{"formula": "chromium manganese oxide (Cr3Mn3O8)", "sg": "#12", "case": "tantalum substituting for chromium (site 1 of 2), 1-in-6 replacement", "xc": "N12", "remark": "not the ground state; doubtful: the moment doesn't fit the electron count, so bands are partly filled on this k-mesh", "M_tot per cell [μ_B]": 44.05, "maximum spin magnetic moment on a single atom [μ_B]": 4.339}
{"formula": "zirconium titanium vanadium nitride (ZrTi3V8N4)", "sg": "#107", "xc": "SG4", "calculated band-gap energy [eV]": 0.00}